Relaxed structures from a DFT study of W substituting for Al at the Σ11 (113)[1-10] symmetric tilt grain boundary in L12 Al3Sc

They can include metastable forms and reference structures, such as a clean host or a free molecule. Learned potentials proposed many of the starting structures, and made any amorphous part.

A slab (Al131Sc44W), relaxed in r2SCAN with the first 24 atoms held:
176
Lattice="11.5587 0 0 -2.8897 9.5839 0 0 0 39.16" pbc="T T F"
Sc -1.445 7.403 18.724
Sc 4.334 7.403 18.724
Al -0.007 2.579 18.839
Al 2.896 2.579 18.839
Al 5.773 2.579 18.839
Al 8.675 2.579 18.839
Al 1.444 7.412 18.81
Al 7.224 7.412 18.81
Al 4.334 4.71 20.189
Al 10.114 4.71 20.189
Sc 1.444 4.84 20.193
Sc 7.224 4.84 20.193
Al 0.034 9.574 20.193
Al 2.855 9.574 20.193
Al 5.814 9.574 20.193
Al 8.635 9.574 20.193
Al -0.008 2.581 21.546
Al 2.897 2.581 21.546
Al 5.772 2.581 21.546
Al 8.677 2.581 21.546
Al 1.444 7.412 21.581
Al 7.224 7.412 21.581
Sc -1.445 7.401 21.663
Sc 4.334 7.401 21.663
Al 2.848 0.033 6.513
Sc 1.42 4.735 6.51
Sc 7.216 4.724 6.493
Al 4.32 4.979 6.539
Al 6.125 9.486 6.547
Al -1.452 4.992 6.55
Al 2.733 9.543 6.589
W -2.74 9.529 6.685
Al 7.254 2.072 7.526
Sc 10.169 2.235 7.639
Sc 4.353 2.269 7.65
Al -0.027 7.039 7.574
Al 2.857 7.01 7.573
Al 5.806 6.982 7.613
Al 8.607 7.037 7.584
Al 1.434 2.088 7.686
Al 0.007 4.357 8.944
Al 2.879 4.37 8.932
Al 5.788 4.357 8.928
Al 8.677 4.363 8.921
Sc 4.354 9.12 8.937
Al 7.306 9.149 8.921
Al 1.446 9.172 8.967
Sc -1.44 9.13 9.054
Al 8.679 1.739 10.13
Al 5.809 1.757 10.127
Al -1.455 6.491 10.126
Al 4.331 6.521 10.113
Al 0.015 1.769 10.199
Al 2.901 1.774 10.169
Sc 1.433 6.533 10.188
Sc 7.217 6.509 10.211
Al 1.448 3.93 11.437
Sc 4.343 3.93 11.409
Al 7.231 3.917 11.426
Sc 10.113 3.919 11.419
Al 0.006 8.707 11.445
Al 2.902 8.706 11.403
Al 5.78 8.706 11.408
Al 8.651 8.701 11.435
Al 4.339 1.312 12.639
Sc 7.227 1.312 12.634
Sc 1.449 1.311 12.655
Al 10.111 1.313 12.653
Al -0.003 6.098 12.657
Al 2.896 6.102 12.654
Al 5.772 6.097 12.661
Al 8.673 6.092 12.664
Al -0.002 3.492 13.899
Al 2.895 3.494 13.891
Al 5.778 3.489 13.891
Al 8.672 3.489 13.893
Al -1.444 8.28 13.899
Sc 1.449 8.286 13.883
Al 4.336 8.282 13.883
Sc 7.222 8.284 13.882
Al 0.002 0.882 15.124
Al 2.89 0.881 15.122
Al 5.784 0.881 15.117
Al 8.667 0.883 15.118
Al 1.447 5.669 15.139
Al 7.223 5.667 15.137
Sc -1.444 5.664 15.16
Sc 4.334 5.663 15.161
Al 8.665 7.848 16.343
Al 0.003 7.851 16.341
Al 2.888 7.851 16.34
Al 5.781 7.85 16.34
Sc 1.446 3.053 16.359
Al 4.336 3.051 16.385
Sc 7.224 3.052 16.358
Al 10.115 3.052 16.387
Sc 4.335 0.419 17.576
Sc 10.113 0.417 17.578
Al 1.445 0.469 17.632
Al 7.224 0.47 17.632
Al 0.01 5.197 17.64
Al 2.88 5.197 17.64
Al 5.789 5.195 17.64
Al 8.66 5.195 17.641
Al 0.01 5.197 22.746
Al 2.88 5.197 22.746
Al 5.789 5.197 22.746
Al 8.659 5.197 22.745
Sc 4.335 0.419 22.807
Sc 10.114 0.419 22.807
Al 1.445 0.47 22.754
Al 7.224 0.469 22.753
Sc 1.445 3.051 24.02
Al 4.335 3.053 24.006
Sc 7.224 3.051 24.021
Al 10.114 3.053 24.006
Al 2.888 7.853 24.05
Al 0.001 7.854 24.051
Al 5.78 7.854 24.05
Al 8.667 7.854 24.05
Sc -1.445 5.668 25.232
Al 1.445 5.673 25.229
Sc 4.335 5.668 25.233
Al 7.224 5.673 25.229
Al 0.004 0.879 25.263
Al 2.886 0.879 25.264
Al 5.783 0.879 25.263
Al 8.665 0.879 25.264
Al 0.005 3.493 26.49
Al 2.885 3.493 26.49
Al 5.784 3.493 26.49
Al 8.665 3.493 26.49
Al -1.444 8.278 26.523
Sc 1.445 8.29 26.511
Al 4.335 8.278 26.523
Sc 7.224 8.29 26.511
Sc 1.445 1.318 27.74
Al 4.334 1.319 27.719
Sc 7.224 1.318 27.739
Al 10.114 1.319 27.719
Al 0.007 6.089 27.718
Al 2.883 6.089 27.718
Al 5.787 6.089 27.718
Al 8.663 6.088 27.718
Sc 4.334 3.908 28.937
Sc 10.113 3.908 28.937
Al 1.444 3.902 29.031
Al 7.224 3.902 29.031
Al 0.012 8.729 29.003
Al 2.877 8.73 29.005
Al 5.792 8.729 29.003
Al 8.656 8.729 29.004
Al 0 1.753 30.218
Al 2.889 1.752 30.22
Al 5.779 1.753 30.218
Al 8.668 1.752 30.22
Al -1.445 6.54 30.158
Sc 1.445 6.509 30.168
Al 4.335 6.54 30.158
Sc 7.224 6.509 30.168
Al -0.025 4.379 31.532
Al 2.914 4.38 31.532
Al 5.755 4.379 31.532
Al 8.694 4.38 31.532
Sc -1.445 9.215 31.493
Sc 4.334 9.215 31.493
Al 1.445 9.073 31.601
Al 7.224 9.074 31.601
Al 1.445 2.369 32.604
Al 7.224 2.369 32.604
Al -0.084 6.943 32.564
Al 2.973 6.942 32.562
Al 5.696 6.943 32.563
Al 8.752 6.942 32.562
Sc 4.334 2.116 32.66
Sc 10.114 2.116 32.66

A slab (Al131Sc44W), relaxed in r2SCAN with the first 24 atoms held:
176
Lattice="11.5587 0 0 -2.8897 9.5839 0 0 0 39.16" pbc="T T F"
Sc -1.445 7.403 18.724
Sc 4.334 7.403 18.724
Al -0.007 2.579 18.839
Al 2.896 2.579 18.839
Al 5.773 2.579 18.839
Al 8.675 2.579 18.839
Al 1.444 7.412 18.81
Al 7.224 7.412 18.81
Al 4.334 4.71 20.189
Al 10.114 4.71 20.189
Sc 1.444 4.84 20.193
Sc 7.224 4.84 20.193
Al 0.034 9.574 20.193
Al 2.855 9.574 20.193
Al 5.814 9.574 20.193
Al 8.635 9.574 20.193
Al -0.008 2.581 21.546
Al 2.897 2.581 21.546
Al 5.772 2.581 21.546
Al 8.677 2.581 21.546
Al 1.444 7.412 21.581
Al 7.224 7.412 21.581
Sc -1.445 7.401 21.663
Sc 4.334 7.401 21.663
Sc 1.446 4.728 6.496
Sc 7.225 4.729 6.496
Al -1.444 4.983 6.549
Al 4.335 4.983 6.55
Al 0.082 9.555 6.59
Al 2.809 9.557 6.589
Al 5.861 9.555 6.59
Al 8.588 9.557 6.589
Al 1.445 2.104 7.559
Al 7.224 2.104 7.559
Al 0.026 6.992 7.623
Al 2.865 6.991 7.622
Al 5.805 6.992 7.623
Al 8.645 6.991 7.622
Sc 4.335 2.244 7.658
Sc 10.114 2.244 7.659
Al -0.001 4.364 8.935
Al 2.891 4.364 8.937
Al 5.779 4.364 8.935
Al 8.67 4.364 8.937
Sc -1.444 9.122 8.988
Sc 4.335 9.122 8.988
Al 1.445 9.154 8.992
Al 7.225 9.154 8.992
Al 2.878 1.759 10.149
Al 8.657 1.758 10.149
Al -1.444 6.513 10.123
Al 4.335 6.513 10.123
Al 0.013 1.759 10.15
Al 5.792 1.759 10.15
Sc 1.445 6.52 10.216
Sc 7.225 6.519 10.216
Al 1.445 3.928 11.433
Sc 4.335 3.928 11.42
Al 7.225 3.928 11.433
Sc 10.114 3.928 11.42
Al -0.005 8.705 11.429
Al 2.897 8.705 11.428
Al 5.774 8.705 11.428
Al 8.676 8.705 11.428
Sc 1.445 1.318 12.644
Al 4.335 1.313 12.64
Sc 7.224 1.318 12.644
Al 10.114 1.313 12.64
Al -0.005 6.099 12.666
Al 2.896 6.099 12.666
Al 5.774 6.099 12.666
Al 8.676 6.099 12.666
Al -0.004 3.491 13.894
Al 2.894 3.491 13.894
Al 5.776 3.491 13.894
Al 8.673 3.491 13.894
Al -1.445 8.283 13.896
Sc 1.445 8.287 13.885
Al 4.334 8.283 13.896
Sc 7.224 8.287 13.885
Al 0.002 0.883 15.119
Al 2.887 0.883 15.119
Al 5.781 0.883 15.119
Al 8.666 0.883 15.119
Al 1.445 5.669 15.141
Al 7.224 5.67 15.141
Sc -1.444 5.663 15.163
Sc 4.335 5.663 15.162
Al 0.002 7.85 16.343
Al 2.887 7.85 16.342
Al 5.782 7.85 16.343
Al 8.666 7.85 16.343
Sc 1.445 3.052 16.358
Al 4.334 3.052 16.385
Sc 7.224 3.052 16.358
Al 10.113 3.052 16.385
Sc 4.334 0.419 17.576
Sc 10.113 0.419 17.576
Al 1.444 0.471 17.633
Al 7.224 0.47 17.634
Al 0.009 5.196 17.64
Al 2.88 5.197 17.641
Al 5.789 5.197 17.64
Al 8.659 5.196 17.641
Al 0.01 5.197 22.748
Al 2.882 5.197 22.745
Al 5.788 5.196 22.744
Al 8.661 5.196 22.746
Sc 4.335 0.422 22.81
Sc 10.116 0.419 22.804
Al 1.445 0.47 22.755
Al 7.225 0.47 22.755
Al 10.116 3.05 24.007
Sc 1.449 3.053 24.021
Al 4.335 3.054 24.009
Sc 7.224 3.051 24.025
Al 5.778 7.856 24.046
Al 8.669 7.853 24.049
Al 0.001 7.855 24.052
Al 2.887 7.855 24.053
Sc -1.442 5.664 25.234
Al 1.447 5.675 25.234
Sc 4.333 5.667 25.228
Al 7.225 5.674 25.218
Al 0.005 0.878 25.258
Al 2.888 0.878 25.269
Al 5.783 0.877 25.267
Al 8.665 0.877 25.259
Al 0.011 3.49 26.486
Al 2.89 3.497 26.499
Al 5.79 3.496 26.495
Al 8.668 3.487 26.487
Al -1.446 8.277 26.521
Sc 1.445 8.293 26.525
Al 4.33 8.282 26.513
Sc 7.22 8.284 26.506
Sc 1.443 1.321 27.733
Al 4.333 1.313 27.745
Sc 7.222 1.313 27.741
Al 10.113 1.31 27.71
Al 0.009 6.088 27.723
Al 2.888 6.098 27.738
Al 5.775 6.095 27.694
Al 8.658 6.072 27.703
Sc 10.125 3.896 28.925
Al 1.446 3.907 29.05
Sc 4.347 3.912 28.956
Al -0.012 8.73 29.006
Al 2.873 8.735 29.022
Al 5.764 8.724 28.996
Al 8.654 8.726 28.985
Al 7.212 3.895 29.09
Al -1.458 6.529 30.149
Sc 7.221 6.514 30.124
Al 0.001 1.735 30.212
Al 2.868 1.74 30.23
Al 8.688 1.731 30.199
Sc 1.412 6.527 30.183
Al 4.344 6.493 30.198
Al 5.793 1.841 30.261
Al 8.632 4.338 31.445
Al -0.041 4.367 31.534
Al 2.979 4.398 31.511
W 5.765 4.434 31.486
Sc -1.493 9.174 31.499
Sc 4.327 9.232 31.499
Al 1.424 9.143 31.564
Al 7.182 9.052 31.56
Al 7.204 2.439 32.537
Al 8.685 6.865 32.546
Al 2.963 6.957 32.547
Sc 10.114 2.086 32.648
Al 1.433 2.358 32.58
Al -0.124 6.917 32.572
Al 5.638 6.858 32.583
Sc 4.361 2.224 32.688
